According to r2SCAN+rVV10, chalcopyrite InAlAs2 in I-42d (at 600 K) has a lattice thermal conductivity of 8.3 W/(m K), an isotopically pure lattice thermal conductivity of 8.3 W/(m K), a lattice thermal conductivity in 100 nm grains of 3.7 W/(m K), a lattice thermal diffusivity of 5.1 mm²/s, an isochoric heat capacity of 1.61 MJ/(m³ K) and a heat capacity weighted anharmonic linewidth percent of frequency of 1.1. According to DFT (r2SCAN), CaTiO3 in R-3c (remark: has imaginary modes) has a most imaginary phonon frequency of -122 cm-1 and a highest phonon frequency of 835 cm-1. According to DFT (r2SCAN), SrPtIrO6 in P312 (at 600 K) has a lattice thermal conductivity of 4.0 W/(m K), an isotopically pure lattice thermal conductivity of 4.0 W/(m K), a lattice thermal conductivity in 100 nm grains of 3.2 W/(m K), a lattice thermal diffusivity of 1.5 mm²/s, an isochoric heat capacity of 2.71 MJ/(m³ K) and a heat capacity weighted anharmonic linewidth percent of frequency of 2.1. At the DFT (PBEsol) level, UAs in R-3m shows an electron phonon coupling lambda (carriers by spin, minority) of 0.21 and a transport electron phonon coupling (carriers by spin, minority) of 0.21.